{"formula": "trigonal Ge2SbGaTe5", "sg": "P3m1, no. 156", "case": "-0.75% equibiaxial strain in (0001)", "xc": "rev-vdW-DF2", "strain component in the direction normal to (0001) [%]": 0.841}
{"formula": "trigonal GaInAs2", "sg": "P3m1, no. 156", "case": "-1% equibiaxial strain in (0001)", "xc": "DFT-PBE", "strain component in the direction normal to (0001) [%]": 0.443}
{"formula": "Ti3AlC2", "sg": "P63/mmc", "case": "-3% biaxial strain in the (0001) plane", "xc": "DFT-r2SCAN", "strain component in the direction normal to (0001) [%]": 1.356}
{"formula": "hexagonal close-packed Y", "case": "+2.4% equibiaxial strain in (0001)", "xc": "DFT-PBEsol", "strain component in the direction normal to (0001) [%]": -1.328}
{"formula": "trigonal Pt2Se3Te", "sg": "P3m1, no. 156", "case": "-0.8% equibiaxial strain in (0001)", "xc": "rev-vdW-DF2", "strain component in the direction normal to (0001) [%]": 0.564}
{"formula": "hexagonal Pd4GeSi", "sg": "P-6, no. 174", "case": "-0.5% equibiaxial strain in (0001)", "xc": "DFT-PBEsol", "strain component in the direction normal to (0001) [%]": 0.865}
{"formula": "Be3MnAu3Hg", "sg": "R3", "case": "+1.5% biaxial strain in the (0001) plane", "xc": "DFT-PBEsol", "strain component in the direction normal to (0001) [%]": -1.510}
{"formula": "2H-CuGaO2", "sg": "P63/mmc", "case": "+3% biaxial strain in the (0001) plane", "xc": "DFT-PBEsol", "strain component in the direction normal to (0001) [%]": -1.298}